Simulation summary

ZrNF in P21/m | r2SCAN meta-GGA | calculated density: 5.38 g cm⁻³ | cohesive energy: 6.59 eV per atom
LaO₉V₃ in P2₁/m | r2SCAN meta-GGA | incompressibility: 74 GPa